{"compound": "RuF5 adsorbed on F-precovered Ru(0001) with 11.8 F atoms per nm²", "system": "1.02 nm² cell", "method": "r2SCAN+rVV10//rev-vdW-DF2", "remark": "the same calculation in rev-vdW-DF2 missed its lab check on clean surfaces; an adsorbed state may be short-lived", "adsorption energy E_ads (negative = bound) [eV]": -0.86, "ΔΔE_ads vs. clean surface (positive = weaker binding) [eV]": 4.06}
{"compound": "the first transition state in the aqueous cleavage of the Si-O bond of Si(OH)2-O in the ring Si(OH)2O(SiH2O)2 (a cluster model of strained SiO2) by two HF", "system": "3 further explicit waters, etchant at 1 mol/L, its parts already together, associative path; at this point: Si-F forms", "method": "B3LYP-D4/C-PCM", "internuclear distance of the scissile Si–O bond to the leaving group [Å]": 1.648, "magnitude of the imaginary vibrational frequency [1/cm]": 149, "bond-forming Si–F distance [Å]": 2.143, "forming bond–leaving group bond angle [degrees]": 83}
{"compound": "OH-terminated SiO2(101) (α-cristobalite, single silanols, 4.9 OH nm⁻²)", "system": "etch step (*O)SiF2(CH3) + HCl(g) → *OH + SiClF2(CH3)(g) (HCl breaking the last Si-O back bond), 1.63 nm² cell", "method": "r2SCAN+rVV10", "barrier ZPE correction (referenced to the adsorbed initial state) [eV]": 0.08, "change in zero-point energy from the separated reactants to the transition state [eV]": 0.13, "vibrational zero-point correction to ΔE_ads of the unreacted molecule [eV]": 0.05, "zero-point energy correction to the reaction energy from separated reactants to separated products [eV]": 0.10}
{"compound": "Si32P4O74 model of phosphosilicate glass with one phosphorus atom per eight silicon atoms", "system": "reaction P=O + HCl → P(Cl)-OH of one molecule with one P=O bond, at one 1.45 Å bond picked as typical, with the attacked P bonded to O at 1.45, O at 1.57, O at 1.58 and O at 1.58 Å, and the double bond's O to 1 P, before the molecule comes", "method": "r2SCAN+rVV10", "remark": "the glass is a bond-switching model", "net charge on the attacked P by Bader partitioning [e]": 3.74, "net charge of the double-bond O atom (Bader partitioning) [e]": -1.45}